First-principles data

* clean Mo(110), O atom (bonded to C and Ti) of intact adsorbed Ti(OiPr)4, surface concentration Γ = 0.65 nm⁻²: r2SCAN ΔSCF on r2SCAN+rVV10 geometries (remark: not checked against measurements) initial-state part of the O 1s shift (relative to O bonded to C and Ti in gaseous Ti(OiPr)4, after adding the adsorbate-free surface's work function) 1.84 eV
* pristine monoclinic HfO2(001), surface O atom (bonded to 2 Hf, and to C of the adsorbate; 0.2 Å above the adsorbate-free surface's top heavy atom; one of 2 alike) beside intact adsorbed CoCp(CO)2, surface concentration Γ = 0.95 nm⁻²: r2SCAN ΔSCF on r2SCAN+rVV10 geometries (remark: its lab check passed, but had no case like this; the surface is metastable, as it has a lower form; a bond of the surface opens) initial-state part of the O 1s shift (relative to the substrate's own line) 1.02 eV